Simulation summary

When SiCl3At (Pmn21) is calculated with HSE06+D3, the electron effective mass is 0.74 electron masses. When SnTiZrS6 (P3m1, no. 156) is calculated with LDA, the electron effective mass is 0.68 electron masses. When ZrSe2O6 (P-3m1, no. 164) (+3% biaxial strain in the (0001) plane, other dimensions held) is calculated with HSE06+D3 (remark: doubtful: it relaxed to a cell whose proportions differ from the given one's by over 8%), the electron effective mass is 0.86 electron masses. When C8H4Cl2N2 (C2/c, no. 15) (at 1 GPa) is calculated with r²SCAN+D3(BJ), the electron effective mass is 3.21 electron masses. We ran r²SCAN+D3(BJ) on ordered BeBr1.5I0.5 (Cm, no. 8) and found that its electron effective mass is 0.56 electron masses. When InS (Pnnm) is calculated with GLLB-SC, the electron effective mass is 0.51 electron masses. Experimentally, InS (Pnnm) has an electron mass of 0.4 m_e (orthorhombic). When BaGe3S4 (Cmmm) is calculated with r2SCAN, the electron effective mass is 0.16 electron masses. We ran r2SCAN on ordered Sn0.125Ge0.125Si0.75 (I-4, no. 82) and found that its electron effective mass is 0.27 electron masses. When Cd2Cu2Cs2Se3S (Cm, no. 8) (+2.25% uniaxial strain along [100]) is calculated with PBEsol, the electron effective mass is 0.28 electron masses. We ran SG4 on ZnAl4As4Se (R3m) and found that its electron effective mass is 0.33 electron masses. When AuCl3 (P21/c, no. 14) is calculated with rev-vdW-DF2, the electron effective mass is 1.77 electron masses. When TlCsSe (P4/nmm, no. 129) is calculated with r2SCAN, the electron effective mass is 0.49 electron masses. When Mg7CdS6Se2 (P3m1, no. 156) (+2% biaxial strain in the (0001) plane) is calculated with MS0, the electron effective mass is 0.33 electron masses. When Al2LuLaO6 (P-3m1, no. 164) is calculated with PBEsol, the electron effective mass is 0.38 electron masses. When WZ GaAs (+3.6% shear strain between [0001] and [1-100]) is calculated with PBEsol, the electron effective mass is 0.03 electron masses. Experimentally, unstrained GaAs (phase not stated) has an electron mass of 0.067 m_e (isotropic). When C6H8O4 (P1, no. 1) (at 4 GPa) is calculated with r²SCAN+rVV10 (remark: doubtful), the electron effective mass is 2.33 electron masses. We ran HSE06 on ZnCd3S3Se (Amm2, no. 38) and found that its electron effective mass is 0.16 electron masses. When BeTe (F-43m, no. 216) (+1.6% biaxial strain in the (111) plane, other dimensions held) is calculated with LDA, the electron effective mass is 0.36 electron masses. When MgPb2Se3 (Immm, no. 71) (+2% biaxial strain in the (001) plane) is calculated with EV93, the electron effective mass is 0.23 electron masses. We ran MGGAC on SrGeF (R-3m, no. 166) (+2.25% shear strain between [1-100] and [11-20]) and found that its electron effective mass is 0.32 electron masses. We ran N12 on Sr2BiSbO6 (R-3) (at 12 GPa) and found that its electron effective mass is 0.52 electron masses. We ran r²SCAN+D3(BJ) on La2Te2S (R-3m, no. 166) (+3% biaxial strain in the (0001) plane, other dimensions held) and found that its electron effective mass is 0.77 electron masses. When C6H9InF3NO (P21/c, no. 14) is calculated with rVV10 (remark: doubtful: two programs disagree under rVV10), the electron effective mass is 6.50 electron masses. We ran HSE06 on half-Heusler PtTiGe (+1.5% uniaxial strain along [110]) (remark: doubtful) and found that its electron effective mass is 1.57 electron masses.